According to PBEsol on HSE06 geometries, Ca on Al's site in wurtzite AlN (space group P63mc) (charge +1, spin 1, about Cs symmetry, nucleus: Al with 4 N at 1.85 to 1.94 Å, 1.94 Å from the atom with the most spin, mean of 2 alike) (remark: the isotropic part lacks core polarization) has an isotropic ²⁷Al hyperfine coupling a of -7.88 MHz and an axial ²⁷Al hyperfine coupling b (A∥ = a + 2b) of 0.32 MHz.

At the PBEsol on HSE06 geometries level, N on O's site next to N on O's site in theta-Al2O3 (space group C2/m) (charge -1, spin 1/2, on the O site with 3 Al at a mean 1.79 Å and the O site with 3 Al at a mean 1.79 Å, about C2h symmetry, nucleus: Al with 1 N at 1.85 Å and 5 O at 1.90 to 2.05 Å, 1.85 Å from the atom with the most spin, mean of 2 alike) (remark: this charge is never the stable one; the isotropic part lacks core polarization) shows an isotropic ²⁷Al hyperfine coupling a of -17.5 MHz and an axial ²⁷Al hyperfine coupling b (A∥ = a + 2b) of -0.78 MHz.